NaCd2GaSe4 in I-42m, No. 121
functional: N12
remark: doubtful
one-third of the trace of the high-frequency dielectric tensor: 6.358
orientationally averaged refractive index in the long-wavelength limit: 2.522